DFT results

aminated monoclinic HfO2(001) with 3.8 × 10¹⁴ cm⁻² bridging NH2 and 3.8 × 10¹⁴ cm⁻² bridging OH, O atom (in C5H7O2; bonded to C, and to Hf of the surface) of reacted acetylacetone (enol) (split into C5H7O2 (on Hf) and H (on N)), coverage 0.95 per nm²
functional: HSE06 ΔSCF on r²SCAN+rVV10 geometries
remark: its lab check passed, but had no case like this; the surface is metastable, as it has a lower form; other products may be lower
oxygen 1s ionisation energy referred to the adsorbate-free surface's vacuum level after calibration against a single measured line: 536.51 eV
binding energy offset of the oxygen 1s photoemission peak from the substrate's own peak: 1.82 eV